- RbLi₂BiCl₆ in R-3: HISS calculated minimum direct band gap 5.183 eV
- CaAuBiSe₃ in P2₁/m, (001) surface, 9.5 Å thick layer: HSEsol calculated minimum direct band gap 1.236 eV
- In4AlP4Sb in Cm, (11-20) surface, 8.4 Å film: sX-LDA calculated minimum direct band gap 1.452 eV
- CaLaAgSe₃ in P2₁/m, (001) surface, 17.9 Å thick layer: PBEsol calculated minimum direct band gap 0.870 eV
- CsRbHCl in R3m: HSE12s calculated minimum direct band gap 4.455 eV
- ordered In₀.₅Ga₀.₅As in Pmc2₁, (010) surface, 21.6 Å thick layer: HSE06 calculated minimum direct band gap 0.964 eV; vs observed: bulk In0.5Ga0.5As (alloy, F-43m): band gap = 0.81 eV
- Lu₂O₂Se in P-3m1, (11-20) surface, 5.6 Å thick layer: TM calculated minimum direct band gap 1.595 eV
- Ge2SeTe in Pmc21, sheet, 1 layer: GW (G₀W₀@r²SCAN) calculated minimum direct band gap 1.589 eV
- RhSbSe₄ in C2/m, 2D form, 2L: r2SCAN calculated minimum direct band gap 1.178 eV
- BaSiF6 in Fm-3m, (110) surface, 12.1 Å film: PBEsol calculated minimum direct band gap 5.299 eV
- MgZn₂Te₃ in I-4m2, (100) surface, 4.4 Å thick layer: HISS calculated minimum direct band gap 3.526 eV
- Ga₃NP₂ in Imm2: HSE06 calculated minimum direct band gap 1.131 eV
- AgNCO in P2₁/m: HSE06+D3 calculated minimum direct band gap 4.649 eV
- TlAt in Fm-3m, (001) surface, 3.5 Å thick layer: HISS calculated minimum direct band gap 3.021 eV
- Ba₂SeH₂ in P-3m1: BLYP calculated minimum direct band gap 3.025 eV
- Pb₆Se₅Te in C2/m, (010) surface, 19.6 Å thick layer: HSE06 calculated minimum direct band gap 0.764 eV